When Ba<sub>3</sub>Si<sub>4</sub>H<sub>2</sub> (P4<sub>2</sub>/mnm) is calculated with DD-RSH-CAM with spin-orbit coupling, the calculated band gap is 1.24 eV.
We ran r2SCAN+U fit to orders, Monte Carlo on ZnCo<sub>3</sub>Fe<sub>8</sub>O<sub>16</sub> (P-4m2) (transition: Curie) and found that its Curie temperature from exchange parameters fitted to energies of magnetic configurations is 240 K.
When Be(OH)2 (C2) is calculated with r2SCAN+rVV10, the net magnetization is 0.00 μB per atom.
We ran HSEsol on SrGe<sub>2</sub>Cl<sub>4</sub> (P-3m1) and found that its calculated E<sub>g</sub> (direct) is 0.59 eV, its mass per unit volume is 2.81 g/cm3 and its decomposition energy ΔE<sub>d</sub> (compound minus competing phases) is 81 meV atom⁻¹.
We ran r2SCAN+D4 on LiAsTeS (Pmc21) and found that its E<sub>f</sub> is -0.56 eV/atom.
We ran r2SCAN on LuAl(HF<sub>2</sub>)<sub>3</sub>F<sub>3</sub> (R3) and found that its net magnetization is 0.00 μB per atom.
When ordered HfGe<sub>0.5</sub>Si<sub>0.5</sub>O<sub>4</sub> (I-4) is calculated with HSE06, the calculated band gap is 6.44 eV.
When CaFe<sub>3</sub>O<sub>5</sub> (Cmcm) is calculated with PBE, the net magnetization is 0.00 μB per atom.